Calculated properties

CuAu-ordered GaAlAs2 [P-4m2], at 8 GPa | DFT (PBEsol) | volume per atom 20.8 A^3/atom
ScBi2SbS6 [P1] | DD-RSH-CAM | calculated energy band gap 2.45 eV